First-principles data

Q: What does r2SCAN on HSE06 geometries give for Mg on Si's site next to Ti on Si's site in 4H-SiC (P63mc) (4H polytype, charge 0, spin 1, on the quasi-cubic site of Si and the quasi-cubic site of Si, about C1 symmetry, nucleus: C with 3 Si at 1.83 to 1.85 Å and 1 Mg at 2.12 Å, 3.43 Å from the atom with the most spin) (remark: the ground state is unsure; in a test radical the isotropic part was over 25% off the all-electron value)?
A: The carbon-13 contact hyperfine coupling is 18.4 MHz and the b(¹³C) (where A∥ = a + 2b) is 11.4 MHz.